DFT results

According to HSE06 on r²SCAN+rVV10 geometries, polar orthorhombic HfO2 (No. 29) with 3.12% of the anions replaced by N and 1.56% of the O sites vacant to balance charge ((001) film at 0% biaxial strain, Hf32O61N2 cell, uniform polarization reversal through the tetragonal structure) has a computed E_gap (at the transition state) of 5.1 eV.
At the DD-PBE0 on HSE06 geometries level, Y on Hf's site next to a vacancy of O in HfSiO4 [I41/amd] (charge 0, spin 1/2, about Cs symmetry, nucleus: Si with 3 O at 1.61 to 1.62 Å, with the most spin) (remark: this charge is never the stable one; the isotropic part lacks core polarization) shows a ²⁹Si isotropic hyperfine coupling constant of -556 MHz and an anisotropic ²⁹Si hyperfine constant b (A∥ = a + 2b) of -44.1 MHz.
According to HSE06 ΔSCF on r²SCAN+rVV10 geometries, a C atom (in a molecule with no bond to the surface; bonded to 3 H and N; one of 4 alike) of intact adsorbed SiMe2(NMe2)2 on α-cristobalite SiO2(101) with 4.9 single silanols per nm² (coverage 0.61 per nm²) (remark: not checked against measurements) has a ΔBE(C 1s) relative to C bonded to 3 H and 1 N in Me2Si(NMe2)2(g) of 0.08 eV.
According to rev-vdW-DF2//r²SCAN+rVV10, initially bare (110)-oriented rutile SnO2 after a surface uptake of 1.6 × 10¹⁴ HBr/cm² (1.29 nm² cell) (remark: sensitive to the slab's thickness) has an E_vac(modified) − E_vac(unmodified), each relative to the potential deep in the slab of -0.10 eV.